Simulation summary

Within r²SCAN, Al$_2$TeSe$_4$ (I4/m, No. 87) is found to have a cell parameter a of 7.691 Å, a c lattice constant of 6.371 Å, a mass density of 4.383 g/cm^3, an average nearest-neighbor distance of 2.474 Å, a min. Te–1NN distance of 2.841 Å and a maximum first-shell bond length around tellurium of 2.841 Å.